DFT results

Crystal, Symmetry, Theory, Remark, Result
Ca₂CuUS₅, #36, r²SCAN, -, E_above_hull 46 meV per atom; cohesive energy of the solid 4.88 eV atom⁻¹; volumetric mass density 4.29 g/cm³; ΔHf (incl. SOC) -1.743 eV atom⁻¹
CaHg3, P63/mmc, r²SCAN, -, interband imaginary permittivity ε″ at 0.5 eV 97; interband imaginary permittivity ε″ at 0.75 eV 36; interband imaginary permittivity ε″ at 1 eV 20; interband imaginary permittivity ε″ at 1.25 eV 16; interband imaginary permittivity ε″ at 1.5 eV 12; interband imaginary permittivity ε″ at 2 eV 19
AgPd(CO₃)₂, #2, r²SCAN, -, electron occupation of the 2p subshell per oxygen atom 4.7; barycentre of the filled part of the O 2p band referenced to the valence band edge Ev -4.80 eV
FePt₄Cu₃, #123, r²SCAN, -, magnetization M 0.53 μB per atom
NiAlAtO₆, #102, r2SCAN+U, -, absolute local spin moment on Ni including SOC 1.66 μB
Li₂ZnSi, #194, r²SCAN, "metallic, and in good metals electrons carry most of the heat", bulk-to-shear modulus ratio 1.07; speed of sound (longitudinal) 6.23 km s⁻¹; shear-wave speed cs 4.02 km s⁻¹; mean acoustic wave velocity 4.41 km s⁻¹; ΘD 525 K; glass limit of κ_lat 1.3 W/(m K)
V₄W₃Mo₄, #139, r²SCAN, -, CIELAB lightness L* 80; CIELAB red-green coordinate a* 1; CIELAB b* 1; chroma in the CIE L*a*b* colour space 1
Sc3Ni6Ga2, Im-3m, r²SCAN, -, "optical dielectric constant (real part, 633 nm) -15; imaginary dielectric function ε2(633 nm) 29"
BaMg₄Ag₂, #166, r²SCAN, -, electron occupation of the 5p subshell per barium atom 6.0; occupied Ba 5p band center relative to the Fermi level -14.22 eV; electron occupation of the 4d subshell per silver atom 9.9; occupied Ag 4d band center relative to the Fermi level -5.21 eV
AlTa4Te6Se2, Imm2, r2SCAN+rVV10, -, absolute local spin moment on Ta including SOC 0.14 μB; total spin mag. moment incl. SO coupling 0.96 μB per formula unit
YScCS, #160, r²SCAN, -, bulk modulus K 120 GPa
Ta₂Ru₅Rh, #55, r²SCAN, -, Ta 5d PDOS at EF (states/eV/Ta atom) 0.51; Ru 4d PDOS at EF (states/eV/Ru atom) 1.08; Rh 4d PDOS at EF (states/eV/Rh atom) 0.62
NiPtCu, #44, r²SCAN, -, Ni 3d PDOS at EF (states/eV/Ni atom) 1.21; Pt 5d PDOS at EF (states/eV/Pt atom) 0.49; Cu 3d PDOS at EF (states/eV/Cu atom) 0.16
Ca₂La₃Pd₄, #14, r²SCAN, -, "plasma frequency 2.08 eV; root-mean-square Fermi velocity 2.61 ×10⁵ m/s; ρ0λ product 31.8 ×10⁻¹⁶ Ω m²; ħω_p,min 2.03 eV; ωp,max 2.17 eV; ρ × λ (best axis) 29.6 ×10⁻¹⁶ Ω m²"
Na₃Sr₂OsO₆, #12, r²SCAN, -, magnetization M 0.00 μB per atom
CaIn₂I₄, #12, r2SCAN+rVV10 shifted to the HSE06 gap, -, zero-frequency electronic refractive index 2.34; clamped-ion dielectric permittivity ε(∞) 5.48; RI at 589 nm 2.54; Δn (long-wavelength limit) 0.162; Δn(589 nm) 0.290; Abbe number Vd 7.9